## MgZn5Se4Te2 in P31m, #157
PET-OMAD-S (machine-learned potential) results
bulk modulus B0: 54 GPa

## CaCu2Pd2Zn2 in Imm2, #44
PET-OMAD-S (machine-learned potential) results
bulk modulus B0: 109 GPa

## Ag3Cu in P-6m2, #187
PBEsol results
bulk modulus B0: 126 GPa

## Sr2CuGe2 in C2/m, #12
PBEsol results
bulk modulus B0: 47 GPa

## Nb2V3Fe in P63/mmc
PET-OMat-S (machine-learned potential) results
bulk modulus B0: 185 GPa

## TaNbNi2 in Imma, #74
PBEsol results
bulk modulus B0: 220 GPa

## Cs4BeP2 in R-3m
PBEsol results
bulk modulus B0: 16 GPa

## Mn2Fe3Co2 in C2/m, #12
MACE-MPA-0 (machine-learned potential) results
bulk modulus B0: 145 GPa

## CrMn2Pt in P4/mmm, #123
r2SCAN results
remark: doubtful
bulk modulus B0: 131 GPa

## In2V2O7 in C2/m, #12
PET-OMat-S (machine-learned potential) results
bulk modulus B0: 119 GPa

## TiNbGe in P-62m, #189
PBEsol results
bulk modulus B0: 173 GPa

## FeIr8 in I4/mmm
PBEsol results
bulk modulus B0: 355 GPa

## Sn2SSe2Te in Imm2, #44
MACE-MPA-0 (machine-learned potential) results
bulk modulus B0: 30 GPa

## Al3B2As5 in Imm2, #44
PBEsol results
bulk modulus B0: 90 GPa

## KNa2Au3C6 in C2/m, #12
PET-OMat-S (machine-learned potential) results
bulk modulus B0: 40 GPa

## InBi3Te4 in I4/mmm, #139
PBEsol results
bulk modulus B0: 50 GPa

## V8O in P42/mnm, #136
PET-OMAD-S (machine-learned potential) results
bulk modulus B0: 195 GPa

## Ag3Al5 in Cm, #8
PET-OMat-S (machine-learned potential) results
bulk modulus B0: 83 GPa

## Ba2BiSb3 in C2/m, #12
r2SCAN results
bulk modulus B0: 36 GPa

## La4SnPb3O4 in I4mm, #107
r2SCAN results
bulk modulus B0: 62 GPa

## Hf2AlC MAX phase in P63/mmc, #194
PET-MAD-S 1.6 (machine-learned potential) results
bulk modulus B0: 133 GPa

## Np4As3P in Im-3m, #229
PBEsol results
bulk modulus B0: 113 GPa

## Y8InSe4 in I4/m, #87
PBEsol results
bulk modulus B0: 65 GPa

## Co5Te6 in R-3, #148
r2SCAN results
remark: doubtful: a missing or small moment may come from starting with too little spin, or none
bulk modulus B0: 102 GPa

## Cs2MgBrCl3 in Immm, #71
revPBE0 results
bulk modulus B0: 14 GPa

## In3Al2P5 in Cm, #8
PET-MAD-S 1.6 (machine-learned potential) results
bulk modulus B0: 70 GPa

## Ta2Nb4Al7 in R-3m, #166
SevenNet-l3i5 (machine-learned potential) results
bulk modulus B0: 158 GPa

## SrMn2F6 in P-31m, #162
PET-OMat-S (machine-learned potential) results
bulk modulus B0: 60 GPa

## Nb2IrPd in P4/mmm
PET-MAD-S 1.6 (machine-learned potential) results
bulk modulus B0: 210 GPa

## RhCo5Ni in R3m
PET-OMat-S (machine-learned potential) results
bulk modulus B0: 147 GPa

## Ba3Pd3Cu in C2/m, #12
PBEsol results
bulk modulus B0: 37 GPa

## Na2AgAuTe2 in P-6m2, #187
MACE-MPA-0 (machine-learned potential) results
bulk modulus B0: 30 GPa